Computed values

hafnium boride HfB₂ (P6/mmm), one O atom captured by the B monovacancy, O next to 1 B; PBEsol on rescaled r2SCAN geometries (remark: not checked against measurements); interstitial O–vacancy binding energy without zero-point correction (positive = attractive) 3.04 eV; zero-point-corrected vacancy binding energy E_bind of interstitial O (ZPE from r2SCAN, positive when binding is favorable) 3.08 eV